Simulation summary

Calculations on TaNi2Se3 in P21/m with r2SCAN+rVV10 yield a shear modulus of 22 GPa and a Young's modulus of 57 GPa. Calculations on CuMgInTe3 in C2221 with r2SCAN+rVV10 yield a shear modulus of 18 GPa and a Young's modulus of 47 GPa. With DFT (r2SCAN), we obtain for SrAcCrO4 in I4mm a shear modulus of 84 GPa and a Young's modulus of 212 GPa. Calculations on CuSb in P63/mmc with DFT (r2SCAN) yield a shear modulus of 29 GPa and a Young's modulus of 78 GPa. Calculations on ScAl7N8 in Cm with DFT (r2SCAN) yield a shear modulus of 109 GPa and a Young's modulus of 276 GPa. Calculations on BaHf(BO3)2 in R-3c with r2SCAN+rVV10 yield a shear modulus of 37 GPa and a Young's modulus of 100 GPa. With DFT (r2SCAN), we obtain for L10-ordered FeAu a shear modulus of 49 GPa and a Young's modulus of 134 GPa. With DFT (r2SCAN), we obtain for Ba2TaO4 in I4/mmm a shear modulus of 57 GPa and a Young's modulus of 148 GPa. Calculations on BaPdTl in Pbcm with DFT (r2SCAN) yield a shear modulus of 12 GPa and a Young's modulus of 34 GPa. With DFT (r2SCAN), we obtain for MnCoAs in Pnma a shear modulus of 66 GPa and a Young's modulus of 160 GPa. Calculations on CaIrP in I41md with DFT (r2SCAN) yield a shear modulus of 44 GPa and a Young's modulus of 118 GPa. With DFT (r2SCAN), we obtain for Ca5Ir in Pnma a shear modulus of 16 GPa and a Young's modulus of 39 GPa.